Calculated properties

- Ca2LaZn9 (R-3m): r2SCAN 5d-projected electron count per La site in the occupied bands 3.2, band center ε_5d − EF of occupied La states -2.20 eV, 4f-projected electron count per La site in the occupied bands 0.2, band center ε_4f − EF of occupied La states -1.33 eV, 3d-projected electron count per Zn site in the occupied bands 10, band center ε_3d − EF of occupied Zn states -7.49 eV